DFT results

We ran DFT-r2SCAN on an O atom (bonded to 1 In, 1 Ga and 1 Zn; 3.01 Å from the defect) at an O vacancy holding two H (charge 0; as two H on metals; the missing O was bonded to 1 In, 1 Ga and 1 Zn; nearest metals Ga at 1.9 Å, Zn at 2.3 Å, In at 2.5 Å, Ga at 2.8 Å and Ga at 3.1 Å) in amorphous InGaZnO4 (remark: not checked against measurements; a learned potential made the glass; includes a lasting rearrangement of the glass; with the core hole its sign may differ) and found that its initial-state O 1s core-level shift (CLS) from the mean O binding energy in the defect-free film is -0.31 eV and its O 1s binding energy shift in the initial-state approximation, relative to the same atom without the defect is -0.03 eV.
When an O atom (bonded to 1 Ga and 3 Zn; 3.57 Å from the defect) at interstitial H (charge -1; as H on metal; nearest metals Zn at 1.6 Å, Zn at 1.9 Å, Zn at 2.6 Å, Zn at 2.8 Å and Zn at 2.9 Å) in amorphous oxide with a metal composition of In:Ga:Zn = 1:1:4 is calculated with DFT-r2SCAN (remark: not checked against measurements; a learned potential made the glass; usually not the lowest form at this charge; includes a lasting rearrangement of the glass; without the cell's charged background, about 0.2 eV higher per unit of positive charge; with the core hole its sign may differ), the initial-state O 1s core-level shift (CLS) from the mean O binding energy in the defect-free film is -0.23 eV and the O 1s binding energy shift in the initial-state approximation, relative to the same atom without the defect is -0.21 eV.
When an O atom (bonded to 3 In; 2.15 Å from the defect) at an O vacancy (charge +2; the missing O was bonded to 1 In and 2 Zn; nearest metals Zn at 2.2 Å, In at 2.6 Å, Zn at 2.9 Å, Zn at 3.2 Å and In at 3.2 Å) in amorphous In-Ga-Zn oxide (In:Ga:Zn = 3:1:2) is calculated with DFT-r2SCAN (remark: not checked against measurements; a learned potential made the glass; without the cell's charged background, about 0.2 eV higher per unit of positive charge; with the core hole its sign may differ), the initial-state O 1s core-level shift (CLS) from the mean O binding energy in the defect-free film is -0.36 eV and the O 1s binding energy shift in the initial-state approximation, relative to the same atom without the defect is 0.27 eV.
When an O atom (bonded to 3 Ga; 3.60 Å from the defect) at interstitial H (charge -1; as a hydroxyl; nearest metals Ga at 2.0 Å, Ga at 2.5 Å, Ga at 2.5 Å, Ga at 3.1 Å and Ga at 3.7 Å) in amorphous Ga2O3 is calculated with DFT-r2SCAN (remark: not checked against measurements; a learned potential made the glass; metals trap two of the electrons, and in HSE06 such forms are almost never as stable as charge +1; without the cell's charged background, about 0.2 eV higher per unit of positive charge; with the core hole its sign may differ), the initial-state O 1s core-level shift (CLS) from the mean O binding energy in the defect-free film is -0.53 eV and the O 1s binding energy shift in the initial-state approximation, relative to the same atom without the defect is 0.05 eV.
We ran DFT-r2SCAN on an O atom (bonded to 2 In and 2 Zn; 3.61 Å from the defect) at interstitial H (charge +1; as a hydroxyl; nearest metals Zn at 2.7 Å, In at 2.7 Å, In at 2.9 Å, Zn at 3.0 Å and In at 3.2 Å) in indium zinc oxide (amorphous, 2 In per 1 Zn) (remark: not checked against measurements; a learned potential made the glass; without the cell's charged background, about 0.2 eV higher per unit of positive charge; with the core hole its sign may differ) and found that its initial-state O 1s core-level shift (CLS) from the mean O binding energy in the defect-free film is 0.00 eV and its O 1s binding energy shift in the initial-state approximation, relative to the same atom without the defect is -0.07 eV.
When an O atom (bonded to 4 In; 3.00 Å from the defect) at an O vacancy (charge 0; the missing O was bonded to 3 In; nearest metals In at 1.4 Å, In at 2.1 Å, In at 2.2 Å, In at 3.2 Å and In at 3.6 Å) in amorphous oxide with a metal composition of In:Ga:Zn = 10:1:1 is calculated with DFT-r2SCAN (remark: not checked against measurements; a learned potential made the glass; with the core hole its sign may differ), the initial-state O 1s core-level shift (CLS) from the mean O binding energy in the defect-free film is 0.09 eV and the O 1s binding energy shift in the initial-state approximation, relative to the same atom without the defect is 0.04 eV.
We ran DFT-r2SCAN on an O atom (bonded to 1 In and 3 Zn; 2.66 Å from the defect) at an O vacancy holding two H (charge 0; as two H on metals; the missing O was bonded to 2 In and 2 Zn; nearest metals Zn at 1.8 Å, In at 2.2 Å, In at 2.4 Å, Zn at 3.0 Å and Ga at 3.4 Å) in amorphous oxide with a metal composition of In:Ga:Zn = 1:1:2 (remark: not checked against measurements; a learned potential made the glass; with the core hole its sign may differ) and found that its initial-state O 1s core-level shift (CLS) from the mean O binding energy in the defect-free film is 0.22 eV and its O 1s binding energy shift in the initial-state approximation, relative to the same atom without the defect is -0.19 eV.
When an O atom (of a hydroxyl; neighbours Ga at 1.96 Å (which has 4 O), In at 2.27 Å (6 O), In at 2.30 Å (6 O); H at 1.001 Å; 1.0 Å from the defect) at interstitial H (charge +1; as a hydroxyl; nearest metals Zn at 2.4 Å, In at 2.6 Å, Ga at 2.6 Å, In at 2.8 Å and In at 3.1 Å) in amorphous oxide with a metal composition of In:Ga:Zn = 5:1:3 is calculated with DFT-r2SCAN (remark: not checked against measurements; a learned potential made the glass; without the cell's charged background, about 0.2 eV higher per unit of positive charge; with the core hole its sign may differ), the initial-state O 1s core-level shift (CLS) from the mean O binding energy in the defect-free film is 1.02 eV and the O 1s binding energy shift in the initial-state approximation, relative to the same atom without the defect is 1.05 eV.
When an O atom (neighbours In at 2.09 Å (which has 4 O), In at 2.12 Å (5 O), In at 2.20 Å (7 O), In at 2.54 Å (5 O); 2.68 Å from the defect) at interstitial H (charge -1; as H on metal; nearest metals In at 1.9 Å, In at 1.9 Å, In at 2.7 Å, In at 2.7 Å and In at 3.4 Å) in am-In2O3 is calculated with DFT-r2SCAN (remark: not checked against measurements; a learned potential made the glass; usually not the lowest form at this charge; includes a lasting rearrangement of the glass; without the cell's charged background, about 0.2 eV higher per unit of positive charge; with the core hole its sign may differ), the initial-state O 1s core-level shift (CLS) from the mean O binding energy in the defect-free film is 0.04 eV and the O 1s binding energy shift in the initial-state approximation, relative to the same atom without the defect is 0.19 eV.
When an O atom (bonded to 1 In, 1 Ga and 1 Zn; 3.23 Å from the defect) at an O vacancy (charge 0; the missing O was bonded to 1 In, 2 Ga and 1 Zn; nearest metals Ga at 1.6 Å, Ga at 1.7 Å, Zn at 1.8 Å, In at 2.8 Å and Ga at 3.2 Å) in amorphous oxide with a metal composition of In:Ga:Zn = 1:3:6 is calculated with DFT-r2SCAN (remark: not checked against measurements; a learned potential made the glass; with the core hole its sign may differ), the initial-state O 1s core-level shift (CLS) from the mean O binding energy in the defect-free film is -0.20 eV and the O 1s binding energy shift in the initial-state approximation, relative to the same atom without the defect is 0.10 eV.
We ran DFT-r2SCAN on an O atom (bonded to 2 In and 1 Zn; 2.55 Å from the defect) at an O vacancy (charge +2; the missing O was bonded to 1 In, 1 Ga and 1 Zn; nearest metals In at 2.2 Å, Ga at 2.5 Å, Zn at 2.7 Å, Zn at 3.0 Å and Ga at 3.8 Å) in amorphous oxide with a metal composition of In:Ga:Zn = 1:3:2 (remark: not checked against measurements; a learned potential made the glass; includes a lasting rearrangement of the glass; without the cell's charged background, about 0.2 eV higher per unit of positive charge; with the core hole its sign may differ) and found that its initial-state O 1s core-level shift (CLS) from the mean O binding energy in the defect-free film is -0.39 eV and its O 1s binding energy shift in the initial-state approximation, relative to the same atom without the defect is 0.15 eV.
We ran DFT-r2SCAN on an O atom (bonded to 1 In and 2 Ga; to 2 In and 2 Ga without the defect; 3.69 Å from the defect) at an O vacancy (charge 0; the missing O was bonded to 2 In and 1 Ga; nearest metals In at 1.7 Å, In at 1.8 Å, Ga at 2.4 Å, In at 3.0 Å and Ga at 3.4 Å) in amorphous oxide with a metal composition of In:Ga:Zn = 3:2:1 (remark: not checked against measurements; a learned potential made the glass; with the core hole its sign may differ) and found that its initial-state O 1s core-level shift (CLS) from the mean O binding energy in the defect-free film is 0.50 eV and its O 1s binding energy shift in the initial-state approximation, relative to the same atom without the defect is -0.21 eV.
We ran DFT-r2SCAN on an O atom (bonded to 3 Ga; 1.45 Å from the defect) at an O vacancy (charge +2; the missing O was bonded to 1 In and 2 Ga; nearest metals Ga at 1.7 Å, Ga at 1.8 Å, In at 2.1 Å, Ga at 3.0 Å and Ga at 3.2 Å) in indium gallium oxide (amorphous, 1 In per 1 Ga) (remark: not checked against measurements; a learned potential made the glass; without the cell's charged background, about 0.2 eV higher per unit of positive charge; with the core hole its sign may differ) and found that its initial-state O 1s core-level shift (CLS) from the mean O binding energy in the defect-free film is 0.17 eV and its O 1s binding energy shift in the initial-state approximation, relative to the same atom without the defect is 0.23 eV.
We ran DFT-r2SCAN on an O atom (bonded to 1 In, 1 Ga and 2 Zn; 3.88 Å from the defect) at an O vacancy (charge 0; the missing O was bonded to 4 In; nearest metals In at 1.9 Å, In at 2.2 Å, In at 2.6 Å, In at 2.7 Å and Zn at 3.2 Å) in amorphous oxide with a metal composition of In:Ga:Zn = 2:1:1 (remark: not checked against measurements; a learned potential made the glass; with the core hole its sign may differ) and found that its initial-state O 1s core-level shift (CLS) from the mean O binding energy in the defect-free film is 0.37 eV and its O 1s binding energy shift in the initial-state approximation, relative to the same atom without the defect is 0.07 eV.
When an O atom (bonded to 3 In; 3.95 Å from the defect) at interstitial H (charge -1; as a hydroxyl; nearest metals In at 2.4 Å, In at 2.5 Å, In at 2.6 Å, Ga at 2.8 Å and In at 3.1 Å) in amorphous In-Ga oxide (In:Ga = 2:1) is calculated with DFT-r2SCAN (remark: not checked against measurements; a learned potential made the glass; the structure isn't a minimum in HSE06; it may ionize in a larger cell; metals trap two of the electrons, and in HSE06 such forms are almost never as stable as charge +1; without the cell's charged background, about 0.2 eV higher per unit of positive charge; with the core hole its sign may differ), the initial-state O 1s core-level shift (CLS) from the mean O binding energy in the defect-free film is -0.60 eV and the O 1s binding energy shift in the initial-state approximation, relative to the same atom without the defect is -0.03 eV.
We ran DFT-r2SCAN on an O atom (bonded to 2 In and 2 Zn; 3.69 Å from the defect) at interstitial H (charge -1; as a hydroxyl; nearest metals Zn at 2.4 Å, Zn at 2.5 Å, Zn at 2.6 Å, Zn at 2.6 Å and Zn at 2.7 Å) in indium zinc oxide (amorphous, 1 In per 3 Zn) (remark: not checked against measurements; a learned potential made the glass; it may ionize in a larger cell; metals trap two of the electrons, and in HSE06 such forms are almost never as stable as charge +1; without the cell's charged background, about 0.2 eV higher per unit of positive charge; with the core hole its sign may differ) and found that its initial-state O 1s core-level shift (CLS) from the mean O binding energy in the defect-free film is 0.31 eV and its O 1s binding energy shift in the initial-state approximation, relative to the same atom without the defect is 0.04 eV.
When an O atom (bonded to 3 Ga; 2.74 Å from the defect) at an O vacancy holding one H (charge -1; as H on metal; the missing O was bonded to 1 In and 2 Ga; nearest metals Ga at 1.6 Å, Ga at 2.2 Å, In at 2.5 Å, Ga at 2.7 Å and Ga at 3.5 Å) in amorphous In-Ga-Zn oxide (In:Ga:Zn = 2:3:1) is calculated with DFT-r2SCAN (remark: not checked against measurements; a learned potential made the glass; it may ionize in a larger cell; metals trap two of the electrons, and in HSE06 such forms are almost never as stable as charge +1; without the cell's charged background, about 0.2 eV higher per unit of positive charge; with the core hole its sign may differ), the initial-state O 1s core-level shift (CLS) from the mean O binding energy in the defect-free film is 0.30 eV and the O 1s binding energy shift in the initial-state approximation, relative to the same atom without the defect is 0.00 eV.
When an O atom (bonded to 3 In; 2.88 Å from the defect) at an O vacancy (charge +2; the missing O was bonded to 2 In and 1 Zn; nearest metals In at 1.9 Å, Zn at 2.0 Å, In at 2.2 Å, In at 3.0 Å and In at 3.2 Å) in indium zinc oxide (amorphous, 5 In per 1 Zn) is calculated with DFT-r2SCAN (remark: not checked against measurements; a learned potential made the glass; the structure isn't a minimum in HSE06; without the cell's charged background, about 0.2 eV higher per unit of positive charge; with the core hole its sign may differ), the initial-state O 1s core-level shift (CLS) from the mean O binding energy in the defect-free film is -0.15 eV and the O 1s binding energy shift in the initial-state approximation, relative to the same atom without the defect is 0.20 eV.